First-principles data

- monoclinic ZrO2 (space group P2_1/c), Cl–Ta complex (ClO–TaZr), charge +1, spin 1/2, on the O site with 3 Zr at a mean 2.09 Å, about C1 symmetry, nucleus: Zr with 7 O at 2.04 to 2.25 Å, 3.34 Å from the atom with the most spin: PBEsol on HSE06 geometries (remark: hardly checked against measurements for such a metal; the isotropic part lacks core polarization) axial hyperfine parameter b of ⁹¹Zr (defined by A∥ = a + 2b) 0.57 MHz
- ordered Hf0.5Zr0.5O2 (space group Pc), Ga–Ti complex (GaHf–TiHf), polar orthorhombic phase, Hf and Zr in alternate (001) planes, charge 0, spin 1/2, about C1 symmetry, nucleus: Zr with 7 O at 2.03 to 2.25 Å, 2.18 Å from the atom with the most spin: DD-PBE0 on HSE06 geometries (remark: hardly checked against measurements for such a metal; a lower, rearranged state exists; the isotropic part lacks core polarization) axial hyperfine parameter b of ⁹¹Zr (defined by A∥ = a + 2b) -0.37 MHz